Relaxed structures from a DFT study of the reaction O-H* + InBr3 → O-InBr2* + HBr (first ligand exchange) on hydroxylated bixbyite In2O3(111), with 3.4 bridging OH per nm²

They can include metastable forms and reference structures, such as a clean host or a free molecule. Learned potentials proposed many of the starting structures, and made any amorphous part.

A slab (Br2H11In49O78), relaxed in r2SCAN+rVV10 with the first 49 atoms held:
140
Lattice="14.3236 0 0 -7.1618 12.4046 0 0 0 25" pbc="T T F"
H 4.276 0.312 6.001
H 11.913 3.546 6
H 5.291 8.563 6
H 0.086 6.326 6.257
H -1.729 9.163 6.256
H 1.632 9.319 6.257
O 4.125 0.157 6.938
O 12.12 3.493 6.937
O 5.232 8.755 6.94
O -0.043 6.332 7.211
O 1.694 9.202 7.21
O -1.659 9.272 7.21
O 3.449 5.996 7.622
O -3.696 6.416 7.621
O 0.241 12.394 7.621
O 8.838 3.029 7.812
O 5.363 3.233 7.812
O 7.277 6.14 7.812
O 10.528 0.13 7.859
O 2.008 3.218 7.858
O 8.942 9.052 7.859
In -1.904 5.331 8.169
In 3.492 8.091 8.17
In -1.595 11.385 8.169
In 3.666 1.933 8.328
In 7.031 1.986 8.265
In 10.812 2.209 8.328
In 9.084 5.096 8.264
In 5.364 5.319 8.264
In 7 8.26 8.328
In -0.003 8.269 8.389
In 1.7 5.216 8.525
In -3.497 8.32 8.525
In 1.79 11.269 8.525
In 0.347 2.245 8.673
In -5.394 10.978 8.673
In 5.04 11.583 8.672
O 1.87 0.644 8.817
O 12.826 1.298 8.816
O 6.782 10.46 8.818
O -0.257 4.351 9.133
O 3.517 10.007 9.134
O -3.268 10.448 9.133
O 5.279 0.783 9.196
O 11.002 4.181 9.196
O 5.198 7.437 9.195
O -1.653 7.294 9.305
O 1.667 7.327 9.305
O -0.021 10.185 9.306
O 7.324 2.227 10.339
O 5.449 4.94 10.328
O 8.724 5.186 10.339
O 10.542 1.831 10.55
O 3.474 2.353 10.522
O 7.451 8.205 10.523
O 1.941 4.888 10.683
O -3.9 8.276 10.693
O 1.956 11.652 10.71
O 0.299 2.03 10.837
O -5.551 11.139 10.833
O 5.26 11.647 10.844
In 12.551 1.353 11.146
In 2.053 0.87 11.167
In 5.387 1.311 11.187
In 10.499 4.033 11.211
In 5.566 7.076 11.212
In 6.895 10.18 11.167
In 0.002 4.148 11.306
In -3.579 10.335 11.314
In 3.577 10.334 11.317
In 7.158 4.119 11.366
In 0.264 10.482 11.439
In 8.767 1.183 11.533
In 3.811 4.23 11.466
In 1.782 6.93 11.453
In 8.905 6.977 11.466
In -2.061 7.388 11.46
O -0.291 6.26 11.769
O 1.862 9.037 11.777
O -1.591 9.54 11.79
O -1.925 3.394 11.93
O -3.262 12.389 11.949
O 5.191 9.046 11.956
O 6.855 0.055 12.087
O 10.838 5.916 12.131
O 3.759 6.432 12.124
O 5.594 3.042 12.386
O 8.884 3.253 12.391
O 6.998 6.018 12.373
O 1.634 0.975 13.296
O 12.681 0.96 13.268
O 7.247 10.461 13.269
O 0.276 3.969 13.471
O 3.307 4.086 13.465
O 9.034 7.47 13.465
O -3.88 10.187 13.474
O 3.56 10.679 13.484
O 9.054 0.733 13.65
O 1.486 6.999 13.795
O -1.859 7.622 13.788
In 2.098 9.092 13.944
O 0.366 10.265 13.91
In -0.338 6.04 13.957
In -1.788 9.677 13.972
In -1.66 3.078 14.1
In 5.384 9.445 14.133
In -3.74 12.34 14.111
In 7.113 0.08 14.207
In 7.165 12.372 14.221
In 3.492 6.075 14.333
In 10.655 6.34 14.333
In 10.967 0.199 14.386
In 1.871 2.936 14.478
In 8.938 2.96 14.475
In 5.182 3.198 14.454
In 7.275 6.292 14.452
In 8.757 9.287 14.461
O 3.786 8.161 14.745
O -1.994 5.072 14.777
O -1.858 11.612 14.783
O 7.003 2.135 14.888
O 10.889 2.314 14.941
O 8.944 5.043 14.886
O 5.456 5.252 14.882
O 3.656 1.841 15.027
O 6.925 8.291 15.028
O 5.57 11.358 15.305
O 0.011 1.955 15.356
O -5.466 11.405 15.398
O 2.164 4.803 15.679
O -4.076 8.134 15.677
H -0.136 1.864 16.313
H -5.453 11.547 16.352
O 3.199 12.252 16.492
H 2.247 4.814 16.637
H -4.163 8.026 16.629
H 10.182 0.729 16.841
In 4.974 11.415 17.271
Br 13.572 0.739 18.399
Br 4.604 9.286 18.429

A slab (Br2H11In49O78), relaxed in r2SCAN+rVV10 with the first 49 atoms held:
140
Lattice="14.3236 0 0 -7.1618 12.4046 0 0 0 25" pbc="T T F"
H 4.276 0.312 6.001
H 11.913 3.546 6
H 5.291 8.563 6
H 0.086 6.326 6.257
H -1.729 9.163 6.256
H 1.632 9.319 6.257
O 4.125 0.157 6.938
O 12.12 3.493 6.937
O 5.232 8.755 6.94
O -0.043 6.332 7.211
O 1.694 9.202 7.211
O -1.659 9.272 7.21
O 3.449 5.996 7.622
O -3.697 6.417 7.621
O 0.241 12.394 7.621
O 8.838 3.029 7.812
O 5.363 3.233 7.812
O 7.277 6.14 7.812
O 10.528 0.131 7.859
O 2.008 3.218 7.858
O 8.942 9.053 7.859
In -1.904 5.331 8.169
In 3.492 8.091 8.17
In -1.595 11.385 8.169
In 3.666 1.933 8.328
In 7.031 1.986 8.265
In 10.812 2.209 8.328
In 9.084 5.096 8.264
In 5.364 5.319 8.264
In 7 8.26 8.328
In -0.003 8.269 8.389
In 1.7 5.216 8.525
In -3.497 8.32 8.525
In 1.79 11.269 8.525
In 0.347 2.245 8.673
In -5.394 10.978 8.673
In 5.04 11.583 8.672
O 1.87 0.644 8.817
O 12.826 1.298 8.816
O 6.782 10.46 8.818
O -0.257 4.351 9.133
O 3.517 10.007 9.134
O -3.268 10.448 9.133
O 5.279 0.783 9.196
O 11.002 4.181 9.196
O 5.197 7.437 9.195
O -1.653 7.294 9.305
O 1.667 7.327 9.305
O -0.021 10.185 9.306
O 7.322 2.242 10.333
O 5.454 4.94 10.328
O 8.721 5.215 10.339
O 10.553 1.844 10.535
O 3.478 2.341 10.529
O 7.454 8.197 10.52
O 1.937 4.881 10.693
O -3.912 8.274 10.705
O 1.946 11.659 10.677
O -5.542 11.142 10.834
O 5.268 11.65 10.843
O 0.286 2.018 10.85
In 6.907 10.183 11.119
In 2.054 0.872 11.186
In 5.422 1.282 11.209
In 12.534 1.34 11.189
In 10.503 4.051 11.215
In 5.56 7.051 11.195
In -0.001 4.131 11.319
In -3.563 10.338 11.305
In 3.551 10.353 11.278
In 7.166 4.128 11.372
In 8.766 1.2 11.493
In 3.816 4.213 11.466
In 1.78 6.928 11.455
In 8.893 6.99 11.495
In -2.062 7.389 11.465
In 0.265 10.492 11.456
O -0.3 6.243 11.782
O 1.885 9.026 11.765
O -1.593 9.522 11.768
O 5.184 9.046 11.857
O -1.937 3.382 11.969
O -3.258 12.387 11.951
O 6.886 0.053 12.144
O 3.76 6.418 12.12
O 10.8 5.949 12.169
O 5.602 3.045 12.377
O 8.893 3.327 12.393
O 6.979 6.032 12.398
O 7.247 10.412 13.248
O 1.634 0.949 13.323
O 12.656 0.905 13.338
O 3.578 10.691 13.426
O 9.157 0.836 13.499
O 0.277 3.937 13.494
O 3.34 4.074 13.475
O 8.902 7.482 13.54
O -3.841 10.18 13.464
O 1.493 6.993 13.812
O -1.869 7.611 13.804
O 0.371 10.199 13.802
In 5.342 9.497 13.934
In -0.339 6.022 13.965
In 2.119 9.101 13.95
In -1.751 9.68 13.956
In -1.67 3.029 14.139
In -3.662 12.342 14.117
In 3.496 6.059 14.321
In 7.148 12.337 14.254
In 0.184 12.402 14.345
In 10.653 6.337 14.36
In 10.876 0.135 14.518
In 1.898 2.916 14.471
In 8.989 2.925 14.47
In 5.245 3.167 14.453
In 7.288 6.265 14.478
In 8.813 9.336 14.476
O 3.853 8.157 14.667
O -1.998 5.044 14.777
O -1.772 11.607 14.772
O 7.061 2.122 14.884
O 8.97 5.037 14.906
O 5.483 5.26 14.905
O 3.69 1.841 15.027
O 10.917 2.243 15.062
O 6.866 8.451 15.263
O 0.033 1.92 15.407
O 5.591 11.22 15.409
O -5.438 11.398 15.361
O 2.186 4.791 15.682
O -4.09 8.13 15.683
O 1.973 11.847 15.676
H -5.435 11.399 16.333
H -0.098 1.908 16.362
H 2.307 4.803 16.636
H -4.162 8.076 16.641
H 1.971 11.713 16.629
In 6.096 9.716 16.821
Br 4.071 9.104 18.105
Br 8.084 10.228 18.281
